Simulation summary

Q: What does r2SCAN+U give for orthorhombic cobalt orthoborate (Co$_3$(BO$_3$)$_2$) (P2$_1$2$_1$2, #18)?
A: The Co RMS displacement per axis at 298 K is 0.073 Å, the B RMS displacement per axis at 298 K is 0.070 Å and the O RMS displacement per axis at 298 K is 0.077 Å.

Task: estimate the r²SCAN result for triclinic WTmO$_4$Cl (P$\bar{1}$, #2).
Answer: Tm RMS displacement per axis at 298 K 0.082 Å, W RMS displacement per axis at 298 K 0.079 Å, O RMS displacement per axis at 298 K 0.114 Å and Cl RMS displacement per axis at 298 K 0.125 Å

Task: estimate the r²SCAN result for cubic silver(I) chromate (Ag$_2$CrO$_4$) (Fd$\bar{3}$m, #227).
Answer: Ag RMS displacement per axis at 298 K 0.147 Å, Cr RMS displacement per axis at 298 K 0.123 Å and O RMS displacement per axis at 298 K 0.150 Å

Task: estimate the r²SCAN result for monoclinic BaMg$_3$P$_4$O$_{14}$ (P2$_1$/c, #14).
Answer: Ba RMS displacement per axis at 298 K 0.088 Å, Mg RMS displacement per axis at 298 K 0.079 Å, P RMS displacement per axis at 298 K 0.066 Å and O RMS displacement per axis at 298 K 0.086 Å

Task: estimate the r2SCAN+U result for trigonal MnBa$_3$Sb$_2$O$_9$ (P$\bar{3}$m1, #164).
Answer: Ba RMS displacement per axis at 298 K 0.075 Å, Mn RMS displacement per axis at 298 K 0.069 Å, Sb RMS displacement per axis at 298 K 0.052 Å and O RMS displacement per axis at 298 K 0.090 Å

Q: What does r²SCAN give for trigonal Ag$_2$SrS$_2$ (P$\bar{3}$m1, #164)?
A: The Ag RMS displacement per axis at 298 K is 0.150 Å, the Sr RMS displacement per axis at 298 K is 0.099 Å and the S RMS displacement per axis at 298 K is 0.100 Å.

Task: estimate the r²SCAN result for trigonal CuNiSb$_2$ (P$\bar{3}$m1, #164).
Answer: Ni RMS displacement per axis at 298 K 0.085 Å, Cu RMS displacement per axis at 298 K 0.103 Å and Sb RMS displacement per axis at 298 K 0.082 Å

Task: estimate the r²SCAN result for B2 PdCa.
Answer: Ca RMS displacement per axis at 298 K 0.109 Å and Pd RMS displacement per axis at 298 K 0.136 Å

Q: What does r²SCAN give for orthorhombic Ni$_3$Ta$_2$S$_8$ (Pbam, #55)?
A: The Ni RMS displacement per axis at 298 K is 0.081 Å, the Ta RMS displacement per axis at 298 K is 0.072 Å and the S RMS displacement per axis at 298 K is 0.083 Å.

Task: estimate the r²SCAN result for zircon erbium orthovanadate.
Answer: Er RMS displacement per axis at 298 K 0.067 Å, V RMS displacement per axis at 298 K 0.065 Å and O RMS displacement per axis at 298 K 0.094 Å

Task: estimate the r2SCAN+U result for SrWF6 (P-1).
Answer: Sr RMS displacement per axis at 298 K 0.109 Å, W RMS displacement per axis at 298 K 0.097 Å and F RMS displacement per axis at 298 K 0.144 Å

Q: What does r²SCAN give for trigonal TiYSbO$_6$ (P312, #149)?
A: The Y RMS displacement per axis at 298 K is 0.072 Å, the Ti RMS displacement per axis at 298 K is 0.071 Å, the Sb RMS displacement per axis at 298 K is 0.060 Å and the O RMS displacement per axis at 298 K is 0.078 Å.

Task: estimate the r2SCAN+rVV10 result for rhombohedral ordered Ba$_{0.8}$Ca$_{0.2}$Te (R$\bar{3}$m, #166).
Answer: Ba RMS displacement per axis at 298 K 0.109 Å, Ca RMS displacement per axis at 298 K 0.118 Å and Te RMS displacement per axis at 298 K 0.110 Å

Q: What does r2SCAN+rVV10 give for monoclinic C$_6$H$_6$Li$_2$O$_6$ (C2/m, #12)?
A: The Li RMS displacement per axis at 298 K is 0.133 Å, the H RMS displacement per axis at 298 K is 0.193 Å, the C RMS displacement per axis at 298 K is 0.109 Å and the O RMS displacement per axis at 298 K is 0.132 Å.

Task: estimate the r2SCAN+U result for rhombohedral Mn$_3$Mg$_8$O$_{11}$ (R$\bar{3}$m, #166).
Answer: Mg RMS displacement per axis at 298 K 0.066 Å, Mn RMS displacement per axis at 298 K 0.070 Å and O RMS displacement per axis at 298 K 0.067 Å

Task: estimate the r2SCAN+U result for triclinic ordered Ba$_{0.5}$Ca$_{0.5}$CoF$_4$ (P$\bar{1}$, #2).
Answer: Ba RMS displacement per axis at 298 K 0.112 Å, Ca RMS displacement per axis at 298 K 0.095 Å, Co RMS displacement per axis at 298 K 0.101 Å and F RMS displacement per axis at 298 K 0.126 Å

Q: What does r2SCAN+U give for orthorhombic PdCoCuO$_4$ (Imma, #74)?
A: The Cu RMS displacement per axis at 298 K is 0.085 Å, the Co RMS displacement per axis at 298 K is 0.054 Å, the Pd RMS displacement per axis at 298 K is 0.053 Å and the O RMS displacement per axis at 298 K is 0.067 Å.

Q: What does r²SCAN give for vanthoffite (Na$_6$MgS$_4$O$_{16}$)?
A: The Na RMS displacement per axis at 298 K is 0.138 Å, the Mg RMS displacement per axis at 298 K is 0.091 Å, the S RMS displacement per axis at 298 K is 0.092 Å and the O RMS displacement per axis at 298 K is 0.125 Å.

Q: What does r²SCAN give for trigonal ordered AgIn$_{0.5}$Ga$_{0.5}$O$_2$ (P$\bar{3}$m1, #164)?
A: The Ag RMS displacement per axis at 298 K is 0.104 Å, the In RMS displacement per axis at 298 K is 0.073 Å, the Ga RMS displacement per axis at 298 K is 0.075 Å and the O RMS displacement per axis at 298 K is 0.081 Å.

Q: What does r²SCAN give for Ti3Ni4Sb4 (I-42m)?
A: The Ti RMS displacement per axis at 298 K is 0.067 Å, the Ni RMS displacement per axis at 298 K is 0.069 Å and the Sb RMS displacement per axis at 298 K is 0.068 Å.

Q: What does r²SCAN give for SrMg2Al2N4 (Cm)?
A: The Sr RMS displacement per axis at 298 K is 0.079 Å, the Mg RMS displacement per axis at 298 K is 0.069 Å, the Al RMS displacement per axis at 298 K is 0.060 Å and the N RMS displacement per axis at 298 K is 0.068 Å.

Q: What does r²SCAN give for triclinic V$_9$S$_8$ (P1, #1)?
A: The V RMS displacement per axis at 298 K is 0.073 Å and the S RMS displacement per axis at 298 K is 0.077 Å.

Task: estimate the r²SCAN result for NH4CsF2 (Pnma).
Answer: Cs RMS displacement per axis at 298 K 0.168 Å, N RMS displacement per axis at 298 K 0.171 Å, H RMS displacement per axis at 298 K 0.207 Å and F RMS displacement per axis at 298 K 0.193 Å

Q: What does r2SCAN+rVV10 give for trigonal Al$_2$Mg$_2$Te$_2$S$_3$ (P$\bar{3}$m1, #164)?
A: The Mg RMS displacement per axis at 298 K is 0.119 Å, the Al RMS displacement per axis at 298 K is 0.104 Å, the Te RMS displacement per axis at 298 K is 0.101 Å and the S RMS displacement per axis at 298 K is 0.106 Å.